Computed values

LDA run on Ag2CdGeS4 in I-4, No. 82 finished: V/N = 21.7 Å3/atom
PBEsol run on Pd8Te in I4/mmm, No. 139 finished: bulk modulus K = 187 GPa
r2SCAN run on Cu2ZnGeS2Se2 in Fmm2 (remark: without LO-TO splitting) finished: ω_max(Γ) = 336 cm-1
HISS run on PdIn2 in Fm-3m, No. 225 finished: theoretical VBM–CBM gap = 0.00 eV